First-principles data

According to HSE06 hybrid DFT, RbSrBi in P4/nmm, no. 129 has a calculated lowest direct bandgap of 1.239 eV.
At the HSE06 hybrid DFT level, LiSr2NS in P4/mmm, no. 123 (remark: doubtful: it includes the strain energy of another functional's geometry) shows a heat of formation of -1.16 eV/atom.
According to r2SCAN meta-GGA, Ba4ClF7 in Pm, no. 6 has a lowest optical phonon frequency at Γ (imaginary shown as negative) of 35.36 cm-1, a relative permittivity ε_r (electronic contribution, averaged over directions) of 2.447 and a n_avg (long-wavelength limit, mean over directions) of 1.564.
According to r2SCAN meta-GGA, HfTiSi in I4/mmm, no. 139 has an average DOS within approximately ±0.2 eV of the Fermi level of 0.827 states/eV per atom, an in-plane Drude plasma frequency of 4.191 eV, a product of resistivity and electron mean free path, averaged over directions of 10.99 10⁻¹⁶ Ω m², a resistivity–mean free path product in the basal plane of 10.29 10⁻¹⁶ Ω m² and a ρ_0 × λ (∥ c) of 12.73 10⁻¹⁶ Ω m².
According to r2SCAN meta-GGA, Ga3Al3P2Sb4 in P3m1, no. 156 has a heat of formation of -0.29 eV/atom.
According to r²SCAN+SOC, ZrNi6Al in P4/mmm, no. 123 (at 16 GPa) has an average DOS within approximately ±0.2 eV of the Fermi level of 0.649 states/eV per atom.
According to r²SCAN-L, Mg2Sc2Si2O in I4/mmm, no. 139 has a mean atomic volume of 17.9 Å³ per atom.
At the r2SCAN meta-GGA level, LuScSi2O7 in C2, no. 5 shows a lowest optical phonon frequency at Γ (imaginary shown as negative) of 118.6 cm-1, a relative permittivity ε_r (electronic contribution, averaged over directions) of 3.228 and a n_avg (long-wavelength limit, mean over directions) of 1.797.